First-principles data

formula; space group; case; functional; result
cubic CdKF3; -; -; GW (G₀W₀@PBE); calculated E_gap 6.10 eV
NaSbSeTe; -; sheet; HSEsol; calculated minimum direct energy gap 0.481 eV
Fe3NiB2; Cmcm; +2% biaxial strain in the (001) plane; PET-OMat-S (machine-learned potential); V/N 9.2 Å³ per atom
InScYN3; P3m1; -; GGA-PBE; calculated minimum direct energy gap 2.033 eV